Simulation summary

Q: What does PET-OMat-S (machine-learned potential) give for Hf2PdSi2 (space group Immm) (at 1.5 GPa)?
A: The lowest optical phonon at the zone centre (negative if imaginary) is 92.32 cm⁻¹.

Task: estimate the PBEsol result for AlCoBa2 (space group R3m, rhombohedral).
Answer: lowest optical phonon at the zone centre (negative if imaginary) 39.21 cm⁻¹